Crystal	Space group	Case	Theory	Calculated smallest direct gap [eV]
monoclinic Hf3Zr3N4O6	Cm	+1.5% shear strain between [001] and [100]	DFT-PBEsol	2.925
CsNaPb2Br6	P4/mmm	-	PBEsol+D3(BJ)	1.308
trigonal TiSn3S7Se	P3m1	-	hybrid DFT (HSE06)	0.914
monoclinic ordered In0.5Al1.5Se3	Cm	-	HSE06@PBE	1.502
NaLaTi2O6	Fm-3m	-	WC	1.774
MoSeTe	-	sheet	WC	1.256
trigonal KAlMo2O8	P-3m1	+2.4% biaxial strain in the (0001) plane, other dimensions held	HSE06@PBE	5.633
trigonal GaAlPAs	P3m1	-	GW (G₀W₀@PBE)	1.946